{"compound": "amorphous SiO_x network with stoichiometry x = 1.5 (represented by Si44O66)", "system": "reaction Si-Si + NH3 → Si-NH2 + H-Si of one molecule with one Si-Si bond, at one 2.29 Å bond picked as typical, with the attacked Si bonded to 2 O and 2 Si, and the leaving Si to 1 O and 3 Si at angles of 101°, 104° and 110° to the bond, in the product", "method": "r2SCAN+rVV10", "remark": "the glass is a bond-switching model", "distance between the attacked and leaving Si atoms [Å]": 3.46, "r(Si_attacked–N_molecule) [Å]": 1.72, "distance between the N of the molecule and the transferred H [Å]": 4.20, "internuclear distance r from the migrating H to the leaving-group Si [Å]": 1.50}
{"compound": "amorphous SiO_x network with stoichiometry x = 1.75 (represented by Si40O70)", "system": "reaction Si-Si + H2O → Si-OH + H-Si of one molecule with one Si-Si bond, at one 2.35 Å bond picked for a low product and as typical, with the attacked Si bonded to 3 O and 1 Si, and the leaving Si to 3 O and 1 Si at angles of 102°, 103° and 132° to the bond, in the product", "method": "r2SCAN+rVV10", "remark": "the glass is a bond-switching model", "distance between the attacked and leaving Si atoms [Å]": 3.77, "r(Si_attacked–O_molecule) [Å]": 1.63, "distance between the O of the molecule and the transferred H [Å]": 4.03, "internuclear distance r from the migrating H to the leaving-group Si [Å]": 1.46}
{"compound": "amorphous SiC:H with a hydrogen content of 42 at.% (simulation cell Si40C44H60)", "system": "reaction Si-Si + NH3 → Si-NH2 + H-Si of one molecule with one Si-Si bond, at one 2.33 Å bond picked as typical, with the attacked Si bonded to 1 H, 1 C and 2 Si, and the leaving Si to 3 C and 1 Si at angles of 99°, 103° and 114° to the bond, with the molecule beside it, before it reacts", "method": "r2SCAN+rVV10", "remark": "the glass is a bond-switching model; other bonds change too", "distance between the attacked and leaving Si atoms [Å]": 2.37, "r(Si_attacked–N_molecule) [Å]": 4.24, "distance between the N of the molecule and the transferred H [Å]": 1.02, "internuclear distance r from the migrating H to the leaving-group Si [Å]": 5.71}
{"compound": "a-Si:H (10% H, H12Si108 cell)", "system": "reaction Si-Si + H2 → Si-H + H-Si of one molecule with one Si-Si bond, at one 2.37 Å bond picked for a low transition state, with the attacked Si bonded to 4 Si, and the leaving Si to 4 Si at angles of 84°, 121° and 131° to the bond, with the molecule beside it, before it reacts", "method": "r2SCAN+rVV10", "remark": "a learned potential made the glass", "distance between the attacked and leaving Si atoms [Å]": 2.38, "d(Si–H) between the attacked atom and the attacking atom from the molecule [Å]": 4.07, "attacking hydrogen–transferred hydrogen separation [Å]": 0.76, "internuclear distance r from the migrating H to the leaving-group Si [Å]": 2.94}